Formula & Space group & System & Method & Remark & Surface energy per unit area [J m-2] \\
\hline
Ta3Nb4 & I4/mmm & (110) surface, 11.6 Å film & BEEF-vdW & doubtful: it includes the strain energy of another functional's geometry & 2.35 \\